ScBiO3 (Cc), +3% equibiaxial strain in (100), other strain components zero / r2SCAN meta-GGA (remark: without LO-TO splitting) / highest optical phonon frequency at Γ: 623 cm^-1
K2HfH6 (P-62m) / BLYP (remark: without LO-TO splitting) / highest optical phonon frequency at Γ: 1381 cm^-1
GeCu2O4 (Fddd), +2% (110) biaxial strain / r2SCAN meta-GGA (remark: without LO-TO splitting) / highest optical phonon frequency at Γ: 772 cm^-1
NbCo2Pt (Fm-3m) / optB88-vdW (remark: without LO-TO splitting) / highest optical phonon frequency at Γ: 167 cm^-1
LaLiSTe (R-3m), -0.75% (10-10) biaxial strain / HSE06 hybrid DFT (remark: without LO-TO splitting) / highest optical phonon frequency at Γ: 318 cm^-1
Ti3Mo2Si2C7 (R3m), -2.25% biaxial strain in the (0001) plane / DFT (PBEsol) (remark: without LO-TO splitting) / highest optical phonon frequency at Γ: 810 cm^-1
SnPbScI7 (Cm) / r2SCAN meta-GGA (remark: without LO-TO splitting) / highest optical phonon frequency at Γ: 227 cm^-1
Mg2BN2I (C2/c) / MACE-MPA-0 (machine-learned potential) (remark: without LO-TO splitting) / highest optical phonon frequency at Γ: 1625 cm^-1
Rb2RuBr6 (Fm-3m) / SevenNet-l3i5 (machine-learned potential) (remark: without LO-TO splitting) / highest optical phonon frequency at Γ: 229 cm^-1
TaRuCoZn (F-43m) / DFT (PBEsol) (remark: without LO-TO splitting) / highest optical phonon frequency at Γ: 238 cm^-1
Mg2Hg2S3Se (R3m) / PET-OMat-S (machine-learned potential) (remark: without LO-TO splitting) / highest optical phonon frequency at Γ: 343 cm^-1
RaPbSO6 (P312) / DFT-LDA (remark: without LO-TO splitting) / highest optical phonon frequency at Γ: 713 cm^-1